| Formula | Symmetry | System | Functional | Remark | Isotropic hyperfine coupling constant of ⁵⁹Co [MHz] | ⁵⁹Co anisotropic HFCC T (A∥ = a_iso + 2T) [MHz] |
|---|---|---|---|---|---|---|
| diamond-cubic Ge | Fd-3m | interstitial Co, at the measured lattice, charge +1, spin 1, about Td symmetry, nucleus: Co with 10 Ge at 2.52 to 2.85 Å, part of the defect and with the most spin | HSE06 | transition-metal guests' couplings missed their lab check; the orbital term is left out, and may be large | -117 | 0.00 |
| Si | - | substitutional gallium paired with cobalt at an interstitial site, charge 0, spin 1, about C3v symmetry, nucleus: Co with 1 Ga at 2.43 Å and 9 Si at 2.45 to 2.76 Å, part of the defect and with the most spin | HSE06 | transition-metal guests' couplings missed their lab check; the orbital term is left out, and may be large | -128 | 8.59 |
| monoclinic ZrO2 | - | zirconium-site cobalt, charge -1, spin 2, about C1 symmetry, nucleus: Co with 5 O at 1.89 to 2.30 Å, part of the defect and with the most spin | r2SCAN on HSE06 geometries | transition-metal guests' couplings missed their lab check; the orbital term is left out, and may be large; in a test radical the isotropic part was over 25% off the all-electron value | -136 | 39.9 |
| rutile (TiO2) | - | titanium-site cobalt, charge +2, spin 3/2, about Cs symmetry, nucleus: Co with 6 O at 1.81 to 1.91 Å, part of the defect, 1.83 Å from the atom with the most spin | r2SCAN on HSE06 geometries | transition-metal guests' couplings missed their lab check; a lower, rearranged state exists; the orbital term is left out, and may be large; in a test radical the isotropic part was over 25% off the all-electron value | -69.8 | -17.8 |
| MgO | Fm-3m | Co on Mg's site, charge 0, spin 3/2, about D2h symmetry, nucleus: Co with 6 O at 2.12 to 2.13 Å, part of the defect and with the most spin | DD-PBE0 on HSE06 geometries | transition-metal guests' couplings missed their lab check; the orbital term is left out, and may be large | -178 | -31.4 |
| hexagonal La2O3 | P-3m1 | lanthanum-site cobalt, charge -2, spin 1, about C1 symmetry, nucleus: Co with 3 O at 1.91 to 2.29 Å and 2 La at 3.08 to 3.10 Å, part of the defect and with the most spin | r2SCAN on HSE06 geometries | transition-metal guests' couplings missed their lab check; the orbital term is left out, and may be large; in a test radical the isotropic part was over 25% off the all-electron value | -82.1 | -24.1 |